DFT results

Crystal & Case & Functional & Remark & Quadrupole coupling C_Q of ⁷¹Ga [MHz] \\
\hline
amorphous InGaZnO4 of low density (4.75 g/cm³) & Ga atom (bonded to 4 O; to 5 O without the defect; 2.58 Å from the defect) at interstitial H (charge +1; as a hydroxyl; nearest metals Ga at 2.3 Å, Ga at 2.6 Å, In at 2.7 Å, Ga at 2.9 Å and Ga at 3.1 Å) & HSE06 on r²SCAN geometries & such values missed their lab check; a learned potential made the glass; includes a lasting rearrangement of the glass & -36.2 \\